Computed values

Formula; Case; Theory; Remark; Thermochemical reaction threshold ΔE(0 K) [eV]
the gas-phase ion-pair formation e⁻ + SnH3(vinyl) → SnH2(vinyl)⁺ + H⁻ + e⁻; -; ωB97M-V//ωB97X-D3(BJ); not checked against measurements; 9.39
dissociative electron capture by gaseous Se(CF3)Cl to give Se(CF3)⁻ and atomic chlorine; -; PBE0-D3(BJ)//ωB97X-D3(BJ); not checked against measurements; -0.22
gas-phase EI fragmentation pathway SnF3 + e⁻ → SnF2 + F⁺ + 2e⁻; -; PBE0-D3(BJ)//ωB97X-D3(BJ); not checked against measurements; 19.99
TaO⁺ + NH2⁻ channel in the electron-impact ion-pair dissociation of gas-phase TaO(NH2); -; PBE0-D3(BJ)//ωB97X-D3(BJ); not checked against measurements; 11.38
the gas-phase ion-pair formation e⁻ + CH2=C=O → CH2C⁺ + O⁻ + e⁻; parent molecule: ketene; CCSD(T)//ωB97X-D3(BJ); not checked against measurements; 17.12
gas-phase EI fragmentation pathway ClF5 + e⁻ → ClF4 + F⁺ + 2e⁻; -; B2GP-PLYP-D3(BJ)//ωB97X-D3(BJ); not checked against measurements; 18.98
the gas-phase dissociative ionization e⁻ + ZrMeCl2 → ZrCl2 + CH3⁺ + 2 e⁻; -; r²SCAN-D4//ωB97X-D3(BJ); not checked against measurements; 13.13
the gas-phase dissociative electron attachment e⁻ + WCl5(SMe) → WCl4(SMe) + Cl⁻; -; B2GP-PLYP-D3(BJ)//ωB97X-D3(BJ); not checked against measurements; -1.42